DFT results

HfO₂ in the polar orthorhombic phase (space group Pca2_1, No. 29) with uncompensated V_O on 3.12% of O sites, -2% biaxially strained (001) film, modeled with a cell of Hf₃₂O₆₂ | DFT (r2SCAN) (remark: not checked against measurements) | mean static permittivity (at fixed strain) 20.4 | static permittivity normal to the film (at fixed strain) 21.3 | mean optical permittivity 5.06 | static permittivity along the long axis a (at fixed strain) 18.2 | static permittivity along b (at fixed strain) 21.7 | static permittivity along the polar axis c (at fixed strain) 21.3
polar orthorhombic (Pca21) ZrO2 with Y on 3.12% of the cation sites and V on 3.12% of the cation sites, stress-free, one quasi-random Zr30YVO64 cell | hybrid DFT (HSE06) | mean static permittivity (at fixed strain) 27.1 | static permittivity along the long axis a (at fixed strain) 21.8 | static permittivity along b (at fixed strain) 29.8 | static permittivity along the polar axis c (at fixed strain) 29.6
rutile TiO2, (101) film strained 50% of the way to the lattice of IrO2, space group P21/c, the ideal rutile cell's axes, single domain at 0 K and fixed strain | DFT (LDA) (remark: the same calculation in r2SCAN+rVV10 missed its lab check; functionals disagree over twofold along one direction; undoped rutile TiO2 comes out much too soft) | mean static permittivity 217 | static permittivity normal to the film 276 | static permittivity along a 202 | static permittivity along b 159 | static permittivity along c 291
t-phase Hf₀.₅Zr₀.₅O₂ (space group P42/nmc) with 12.5 cation% Gd and 12.5 cation% Nb, fully relaxed Hf₁₂Zr₁₂Gd₄Nb₄O₆₄ supercell, one special quasi-random structure | hybrid DFT (HSE06) (remark: the same calculation in r2SCAN+rVV10 missed its lab check; the tetragonal cell is distorted, and is tetragonal only on average) | mean static permittivity (at fixed strain) 37.3 | lowest principal static permittivity (at fixed strain) 23.0 | middle principal static permittivity (at fixed strain) 42.0 | highest principal static permittivity (at fixed strain) 46.8
perovskite SrTiO₃/BaTiO₃ (110) superlattice, 2 and 2 cation planes in turn, stress-free, space group Pc, pseudocubic axes a ≤ b, single domain at 0 K and fixed strain | DFT (LDA) (remark: the same calculation in r2SCAN+rVV10 missed its lab check; the cell is polar, so this may be a frozen ferroelectric's response; omits the quantum motion that keeps real SrTiO3 non-polar) | mean static permittivity 257 | static permittivity normal to the layers 203 | static permittivity along a 177 | static permittivity along b 177 | static permittivity along c 415
m-HfO₂ (space group P21/c) with uncompensated oxygen vacancies at 3.12% of oxygen sites, unstrained Hf₃₂O₆₂ supercell | DFT-PBEsol (remark: not checked against measurements) | mean static permittivity (at fixed strain) 18.6 | mean optical permittivity 5.49 | lowest principal static permittivity (at fixed strain) 15.2 | middle principal static permittivity (at fixed strain) 19.3 | highest principal static permittivity (at fixed strain) 21.3
P21/c monoclinic phase of HfO₂ with Ca dopants at 3.12% of cation sites and charge-neutralizing O vacancies at 1.56% of sites, polar-phase (001) in-plane lattice, ε∥ = 0%, this phase in its lowest-energy epitaxial orientation, single quasirandom Hf₃₁CaO₆₃ supercell | r2SCAN+rVV10 (remark: not checked against measurements) | mean static permittivity (at fixed strain) 17.1 | static permittivity normal to the film (at fixed strain, with its long axis along the film's normal and its twofold axis in the film's plane) 14.6 | mean optical permittivity 4.54 | lowest principal static permittivity (at fixed strain) 14.2 | middle principal static permittivity (at fixed strain) 18.3 | highest principal static permittivity (at fixed strain) 18.7
P21/c monoclinic phase of HfO₂ with Sr dopants at 3.12% of cation sites and charge-neutralizing O vacancies at 1.56% of sites, polar-phase (001) in-plane lattice, ε∥ = +1%, this phase in its lowest-energy epitaxial orientation, single quasirandom Hf₃₁SrO₆₃ supercell | DFT (r2SCAN) (remark: not checked against measurements) | mean static permittivity (at fixed strain) 18.6 | static permittivity normal to the film (at fixed strain, with its long axis along the film's normal and its twofold axis in the film's plane) 15.8 | mean optical permittivity 4.52 | lowest principal static permittivity (at fixed strain) 15.5 | middle principal static permittivity (at fixed strain) 19.8 | highest principal static permittivity (at fixed strain) 20.5
monoclinic P21/c ZrO₂ co-doped with Al (6.25%) and Ta (6.25%) on the cation sublattice, polar-phase (001) in-plane lattice, ε∥ = +2%, this phase in its lowest-energy epitaxial orientation, single quasirandom Zr₂₈Al₂Ta₂O₆₄ supercell | DFT (LDA) (remark: not checked against measurements) | mean static permittivity (at fixed strain) 19.6 | static permittivity normal to the film (at fixed strain, with its long axis in the film's plane and its twofold axis in the film's plane) 22.1 | mean optical permittivity 5.24 | lowest principal static permittivity (at fixed strain) 16.6 | middle principal static permittivity (at fixed strain) 20.1 | highest principal static permittivity (at fixed strain) 22.1
tetragonal HfO₂:Sn (P42/nmc, Sn at 18.8% of cations), fully relaxed Hf₂₆Sn₆O₆₄ supercell, one special quasi-random structure | DFT (LDA) (remark: the same calculation in r2SCAN+rVV10 missed its lab check; the tetragonal cell is distorted, and is tetragonal only on average) | mean static permittivity (at fixed strain) 48.5 | lowest principal static permittivity (at fixed strain) 17.4 | middle principal static permittivity (at fixed strain) 60.0 | highest principal static permittivity (at fixed strain) 68.3
vacancy-compensated Ca-doped Pca2₁ ZrO₂, Ca on 9.38% of cation sites and vacancies on 4.69% of O sites, fully relaxed Zr₂₉Ca₃O₆₁ supercell, one special quasi-random structure | hybrid DFT (HSE06) (remark: the polar phase is strongly distorted) | mean static permittivity (at fixed strain) 39.5 | static permittivity along the long axis a (at fixed strain) 23.7 | static permittivity along b (at fixed strain) 27.9 | static permittivity along the polar axis c (at fixed strain) 66.8
scandium- and phosphorus-doped TiO₂ anatase (1 Sc and 1 P in place of titanium in 8 formula units), lowest-energy ordering found, stress-free Cm structure, ideal anatase setting with a ≤ b, clamped single-domain response at 0 K | DFT-PBEsol (remark: the same calculation in r2SCAN+rVV10 missed its lab check; the cell is polar, so this may be a frozen ferroelectric's response) | mean static permittivity 31.3 | static permittivity along a 39.5 | static permittivity along b 34.1 | static permittivity along c 20.2
P21/c monoclinic phase of Hf₀.₅Zr₀.₅O₂ with Sc dopants at 6.25% of cation sites and charge-neutralizing O vacancies at 1.56% of sites, polar-phase (001) in-plane lattice, ε∥ = 0%, this phase in its lowest-energy epitaxial orientation, single quasirandom Hf₁₅Zr₁₅Sc₂O₆₃ supercell | DFT (LDA) (remark: not checked against measurements) | mean static permittivity (at fixed strain) 18.1 | static permittivity normal to the film (at fixed strain, with its long axis along the film's normal and its twofold axis in the film's plane) 15.3 | mean optical permittivity 5.12 | lowest principal static permittivity (at fixed strain) 15.1 | middle principal static permittivity (at fixed strain) 19.2 | highest principal static permittivity (at fixed strain) 20.0
P21/c monoclinic phase of ZrO₂ with Be dopants at 3.12% of cation sites and charge-neutralizing O vacancies at 1.56% of sites, polar-phase (111) in-plane lattice, ε∥ = +2%, this phase in its lowest-energy epitaxial orientation, single quasirandom Zr₃₁BeO₆₃ supercell | DFT (LDA) (remark: not checked against measurements) | mean static permittivity (at fixed strain) 20.7 | static permittivity normal to the film (at fixed strain, with its long axis at about 55° to the film's normal, its twofold axis at about 55° to the film's normal and the normal within its obtuse angle) 20.7 | mean optical permittivity 5.38 | lowest principal static permittivity (at fixed strain) 18.1 | middle principal static permittivity (at fixed strain) 21.6 | highest principal static permittivity (at fixed strain) 22.3
Ce-substituted ZrO₂ (monoclinic, P21/c) with a Ce cation fraction of 6.25%, polar-phase (001) in-plane lattice, ε∥ = +1%, this phase in its lowest-energy epitaxial orientation, single quasirandom Zr₃₀Ce₂O₆₄ supercell | r2SCAN+rVV10 (remark: not checked against measurements) | mean static permittivity (at fixed strain) 21.5 | static permittivity normal to the film (at fixed strain, with its long axis along the film's normal and its twofold axis in the film's plane) 17.8 | mean optical permittivity 5.04 | lowest principal static permittivity (at fixed strain) 17.5 | middle principal static permittivity (at fixed strain) 23.0 | highest principal static permittivity (at fixed strain) 23.9
vacancy-compensated La-doped Pca2₁ ZrO₂, La on 6.25% of cation sites and vacancies on 1.56% of O sites, (111) epitaxial film, -1% biaxial strain, alloy modeled by one Zr₃₀La₂O₆₃ SQS | DFT (LDA) (remark: not checked against measurements) | mean static permittivity (at fixed strain) 25.2 | static permittivity normal to the film (at fixed strain) 25.9 | mean optical permittivity 5.45 | static permittivity along the long axis a (at fixed strain) 21.6 | static permittivity along b (at fixed strain) 26.3 | static permittivity along the polar axis c (at fixed strain) 27.8
monoclinic P21/c ZrO₂ co-doped with In (12.5%) and Ta (12.5%) on the cation sublattice, fully relaxed Zr₂₄In₄Ta₄O₆₄ supercell, one special quasi-random structure | r2SCAN+rVV10 | mean static permittivity (at fixed strain) 20.2 | lowest principal static permittivity (at fixed strain) 16.3 | middle principal static permittivity (at fixed strain) 21.6 | highest principal static permittivity (at fixed strain) 22.8
P42/nmc tetragonal HfO₂, Ca on 3.12% of cation sites, compensating O vacancies on 1.56% of O sites, fully relaxed Hf₃₁CaO₆₃ supercell, one special quasi-random structure | hybrid DFT (HSE06) (remark: the same calculation in r2SCAN+rVV10 missed its lab check; the tetragonal cell is distorted, and is tetragonal only on average; linear only in small fields; functionals disagree widely) | mean static permittivity (at fixed strain) 32.0 | lowest principal static permittivity (at fixed strain) 19.1 | middle principal static permittivity (at fixed strain) 33.9 | highest principal static permittivity (at fixed strain) 42.9
tetragonal (P42/nmc) ZrO₂ co-doped with Y on 12.5% and Ti on 6.25% of the cation sites, with compensating vacancies on 3.12% of the O sites, fully relaxed Zr₂₆Y₄Ti₂O₆₂ supercell, one special quasi-random structure | DFT (LDA) (remark: the same calculation in r2SCAN+rVV10 missed its lab check; the cell is held, and may deform if free) | mean static permittivity (at fixed strain) 31.7 | lowest principal static permittivity (at fixed strain) 27.8 | middle principal static permittivity (at fixed strain) 32.6 | highest principal static permittivity (at fixed strain) 34.8
rutile TiO₂–SnO₂ with (100) superlattice ordering, 2 and 2 cation planes in turn, stress-free, space group Pc, the ideal rutile cell's axes, single domain at 0 K and fixed strain | r2SCAN+rVV10 with PBEsol's Born charges and ε∞ (remark: this method missed its lab check; the cell is polar, so this may be a frozen ferroelectric's response; undoped rutile TiO2 comes out much too soft) | mean static permittivity 34.7 | static permittivity normal to the layers 20.8 | static permittivity along a 20.8 | static permittivity along b 31.5 | static permittivity along c 52.0
(Al, F) co-substituted perovskite SrTiO₃ (1 Al on Ti sites and 1 F on O sites per 4 formula units), stress-free P4 cell, most stable ordering found, pseudocubic frame with a ≤ b ≤ c, single-domain state at 0 K, strain held fixed | DFT-PBEsol (remark: the same calculation in r2SCAN+rVV10 missed its lab check; a very soft mode makes the permittivity uncertain along one axis; the cell is polar, so this may be a frozen ferroelectric's response; omits the quantum motion that keeps real SrTiO3 non-polar) | mean static permittivity 123 | static permittivity along a 150 | static permittivity along b 150 | static permittivity along c 69.8
t-phase ZrO₂ (space group P42/nmc) with 6.25 cation% La and 6.25 cation% Ta, fully relaxed Zr₂₈La₂Ta₂O₆₄ supercell, one special quasi-random structure | DFT-PBEsol (remark: the same calculation in r2SCAN+rVV10 missed its lab check) | mean static permittivity (at fixed strain) 49.8 | lowest principal static permittivity (at fixed strain) 23.4 | middle principal static permittivity (at fixed strain) 57.0 | highest principal static permittivity (at fixed strain) 68.8
P21/c ZrO₂ co-doped with 6.25% La and 3.12% Ti on the cation sublattice, charge-compensated by vacancies on 1.56% of O sites, fully relaxed Zr₂₉La₂TiO₆₃ supercell, one special quasi-random structure | DFT (r2SCAN) | mean static permittivity (at fixed strain) 21.3 | lowest principal static permittivity (at fixed strain) 18.2 | middle principal static permittivity (at fixed strain) 22.0 | highest principal static permittivity (at fixed strain) 23.9
rutile TiO₂, (001) layer at 25% of the full epitaxial strain imposed by WO₂, I4̄ symmetry, ideal rutile setting with a ≤ b, single-domain response at constant strain and 0 K | DFT-PBEsol (remark: the same calculation in r2SCAN+rVV10 missed its lab check; undoped rutile TiO2 comes out much too soft) | mean static permittivity 227 | static permittivity normal to the film 381 | static permittivity along a 149 | static permittivity along b 149 | static permittivity along c 381
m-ZrO₂ (space group P21/c) with uncompensated oxygen vacancies at 3.12% of oxygen sites, constrained to polar-phase (111) (ε_biaxial = +2%), own most stable orientation, Zr₃₂O₆₂ per cell | DFT (LDA) (remark: not checked against measurements) | mean static permittivity (at fixed strain) 21.4 | static permittivity normal to the film (at fixed strain, with its long axis at about 55° to the film's normal, its twofold axis at about 55° to the film's normal and the normal within its obtuse angle) 21.8 | mean optical permittivity 6.26 | lowest principal static permittivity (at fixed strain) 18.3 | middle principal static permittivity (at fixed strain) 22.7 | highest principal static permittivity (at fixed strain) 23.3
rutile TiO₂ with 2 Er_Ti and 1 V_O per 16-f.u. cell, stress-free P1 phase, most stable arrangement tested, ideal rutile frame with a ≤ b, single-domain state at fixed strain and 0 K | DFT (LDA) (remark: the same calculation in r2SCAN+rVV10 missed its lab check; the rutile cell can't hold a distortion that may lower it; the cell is polar, so this may be a frozen ferroelectric's response; undoped rutile TiO2 comes out much too soft) | mean static permittivity 99.6 | static permittivity along a 62.7 | static permittivity along b 57.9 | static permittivity along c 178
P42/nmc tetragonal HfO₂, Y on 6.25% of cation sites, compensating O vacancies on 1.56% of O sites, polar-phase (001) in-plane lattice, ε∥ = -2%, this phase in its lowest-energy epitaxial orientation, single quasirandom Hf₃₀Y₂O₆₃ supercell | DFT (r2SCAN) (remark: the same calculation in r2SCAN+rVV10 missed its lab check) | mean static permittivity (at fixed strain) 47.1 | static permittivity normal to the film (at fixed strain, with its fourfold axis in the film's plane) 60.3 | lowest principal static permittivity (at fixed strain) 19.9 | middle principal static permittivity (at fixed strain) 45.2 | highest principal static permittivity (at fixed strain) 76.4
P21/c monoclinic phase of Hf₀.₂₅Zr₀.₇₅O₂ with Sc dopants at 6.25% of cation sites and charge-neutralizing O vacancies at 1.56% of sites, fully relaxed Zr₂₃Hf₇Sc₂O₆₃ supercell, one special quasi-random structure | DFT (r2SCAN) | mean static permittivity (at fixed strain) 19.2 | lowest principal static permittivity (at fixed strain) 16.1 | middle principal static permittivity (at fixed strain) 20.0 | highest principal static permittivity (at fixed strain) 21.5
t-phase ZrO₂ (space group P42/nmc) with 6.25 cation% Al and 6.25 cation% Ta, fully relaxed Zr₂₈Al₂Ta₂O₆₄ supercell, one special quasi-random structure | DFT-PBEsol (remark: the same calculation in r2SCAN+rVV10 missed its lab check; the tetragonal cell is distorted, and is tetragonal only on average; the cell is held, and may deform if free; functionals disagree widely) | mean static permittivity (at fixed strain) 99.0 | lowest principal static permittivity (at fixed strain) 19.2 | middle principal static permittivity (at fixed strain) 54.4 | highest principal static permittivity (at fixed strain) 223.3
vacancy-compensated Yb-doped Pca2₁ Hf₀.₅Zr₀.₅O₂, Yb on 18.8% of cation sites and vacancies on 4.69% of O sites, fully relaxed Hf₁₃Zr₁₃Yb₆O₆₁ supercell, one special quasi-random structure | hybrid DFT (HSE06) (remark: the polar phase is strongly distorted) | mean static permittivity (at fixed strain) 23.7 | static permittivity along the long axis a (at fixed strain) 20.6 | static permittivity along b (at fixed strain) 23.8 | static permittivity along the polar axis c (at fixed strain) 26.7
a (100) superlattice of rutile TiO2 and GeO2, 1 and 3 cation planes in turn, stress-free, space group P2/m, the ideal rutile cell's axes, single domain at 0 K and fixed strain | DFT (LDA) (remark: the same calculation in r2SCAN+rVV10 missed its lab check; undoped rutile TiO2 comes out much too soft) | mean static permittivity 33.3 | static permittivity normal to the layers 18.9 | static permittivity along a 18.9 | static permittivity along b 20.8 | static permittivity along c 60.1
monoclinic (P21/c) HfO2 with Y on 6.25% of the cation sites, compensating vacancies on 1.56% of the O sites and uncompensated vacancies on 1.56% of the O sites, stress-free, one quasi-random Hf30Y2O62 cell | DFT (r2SCAN) (remark: not checked against measurements) | mean static permittivity (at fixed strain) 17.7 | mean optical permittivity 4.68 | lowest principal static permittivity (at fixed strain) 14.9 | middle principal static permittivity (at fixed strain) 18.4 | highest principal static permittivity (at fixed strain) 19.9